Simulation summary

Within PBEsol (partly with r2SCAN force constants) + T-matrix and Boltzmann transport, C-site Mg (Mg_C) in 4H-silicon carbide (space group P6_3mc, hexagonal) (4H structure, magnesium relaxes away from the quasi-cubic carbon site to resemble an interstitial next to a vacancy, net charge +4, 1 × 10^20 defects/cm^3, ignoring scattering by free carriers, mean over all directions) (remark: the same calculation in r2SCAN missed its lab check on dopants that give free carriers; from a small supercell, whose images affect the defect strongly; rough, as an atom is too loosely held to be harmonic) is found to have a lattice thermal conductivity at room temperature with defect scattering from the mass difference only of 386 W/m·K. Within PBEsol (partly with r2SCAN force constants) + T-matrix and Boltzmann transport, Cu at an interstitial site (Cu_i) in alpha-aluminum oxide (space group R-3c, rhombohedral) (charge state +1, free-carrier scattering neglected, defect concentration 1 × 10²⁰ cm⁻³, directionally averaged) (remark: the same calculation in r2SCAN missed its lab check on dopants that give free carriers; the defect's scattering is probably a little low; rough, as an atom is too loosely held to be harmonic) is found to have a lattice thermal conductivity κL at room temperature with the defect modeled as a massless force-constant perturbation of 28.6 W/m·K. Within r2SCAN + T-matrix and Boltzmann transport, interstitial Mg in C (space group Fd-3m) (charge +2, no free-carrier scattering, 1e20 defects/cm³) (remark: this method missed its lab check on dopants that give free carriers) is found to have a lattice thermal conductivity κL at room temperature with the defect modeled as a massless force-constant perturbation of 662 W/m·K. Within r2SCAN + T-matrix and Boltzmann transport, H at an interstitial site (H_i) in zinc-blende aluminum arsenide (charge state +1, free-carrier scattering neglected) (remark: this method missed its lab check on dopants that give free carriers; the defect's scattering is probably a little low; rough, as an atom is too loosely held to be harmonic) is found to have a κL at room temperature with 1 × 10¹⁷ defects/cm³ of 100 W/m·K, a lattice thermal conductivity at room temperature for a defect concentration of 1 × 10¹⁸ cm⁻³ of 96.1 W/m·K, a κL at room temperature with 1 × 10¹⁹ defects/cm³ of 75.5 W/m·K, a phonon thermal conductivity at room temperature and a defect density of 1 × 10²⁰ cm⁻³ of 35.2 W/m·K and a κph (T = 300 K, n_def = 1 × 10²¹ cm⁻³) of 11.5 W/m·K. Co on Al's site in wurtzite AlN (space group P63mc) (neutral, 4 unpaired electrons, 1e20 defects/cm³) was studied in r2SCAN + T-matrix and Boltzmann transport (remark: this method missed its lab check; leaves out scattering by the defect's spin or reorientation), where its in-plane (⊥ c) lattice thermal conductivity at room temperature equals 176 W/m·K and its κL ∥ c at room temperature equals 171 W/m·K. Within PBEsol (partly with r2SCAN force constants) + T-matrix and Boltzmann transport, Li at an interstitial site (Li_i) in α-gallium(III) oxide (space group R-3c, rhombohedral) (charge state +1, free-carrier scattering neglected, defect concentration 1 × 10²⁰ cm⁻³, directionally averaged) (remark: the same calculation in r2SCAN missed its lab check on dopants that give free carriers; the defect's scattering is probably a little low) is found to have a lattice contribution to thermal conductivity at room temperature including boundary scattering with Lb = 20 nm of 5.37 W/m·K, a lattice contribution to thermal conductivity at room temperature including boundary scattering with Lb = 100 nm of 8.18 W/m·K and a lattice contribution to thermal conductivity at room temperature including boundary scattering with Lb = 1000 nm of 12.0 W/m·K.